Simulation summary

Within PBEsol on HSE06 geometries, a pair made of a Ga substitutional on Al and interstitial Cu in corundum (Al2O3) (charge 0, spin 1/2, about C3 symmetry, nucleus: Cu with 1 Ga at 2.10 Å, 6 O at 2.12 to 2.17 Å and 1 Al at 2.28 Å, part of the defect, 2.1 Å from the atom with the most spin) (remark: transition-metal guests' couplings missed their lab check; this charge is never the stable one; the orbital term is left out, and may be large) is found to have an axial hyperfine parameter b of copper-63 (A∥ = a_iso + 2b) of 66.3 MHz.